First-principles data

[GGA-PBEsol] ZnMgO2 (P3m1), (11-20)-oriented surface, 8.2 Å thick: surface energy = 1.24 J/m2
[GGA-PBEsol] MgAlB4 (Immm): energy of formation = -0.13 eV/atom
[vdW-DF-cx] FeIn2S4 (Fd-3m): density of states within about 0.4 eV of the Fermi level = 0.385 states/eV per atom, spin polarisation near the Fermi level = -96.04 %, largest spin moment on one atom = 3.284 μB
[GGA-PBE] Lu8Te (P-62m): energy of formation = -0.27 eV/atom
[GGA-PBE] Ge5SiN8 (I-4), Sb substituting for Ge (site 2 of 2), 1 in 10 (remark: doubtful): net spin moment of the cell = 0.407 μB, largest spin moment on one atom = 0.066 μB
[GGA-PBE] NiSi (Pmmn), (010)-oriented surface, 8.2 Å thick: mean distance to the nearest neighbour = 2.321 Å, distance between the film's outermost nuclei = 6.533 Å, shortest distance between two atoms = 2.284 Å
[LDA] Fe2Cr3 (C2/m): calculated band gap = 0.00 eV
[GGA-PBEsol] rock-salt NbC (Fm-3m), (001) surface, 11.1 Å film: density of states within about 0.2 eV of the Fermi level = 0.360 states/eV per atom